Calculated properties

Compound  Space group  System  Functional  Average DOS within approximately ±0.2 eV of the Fermi level [states/eV per atom]  Spin polarization near the Fermi level [%]  Largest atomic spin magnetic moment [μ_B]
Fe$_5$Co$_3$NiPd  Cm, monoclinic  +1.5% uniaxial strain along [010]  r²SCAN  0.592  -58.34  3.057